r2SCAN+rVV10 with HSE06 band edges run on NaAlF4(010) (Cmcm)/Zn2SnO4(100) (Imma) [spinel (110)] interface finished: valence band offset (NaAlF4 relative to Zn2SnO4) = -2.74 eV, conduction band offset (NaAlF4 relative to Zn2SnO4) = 3.74 eV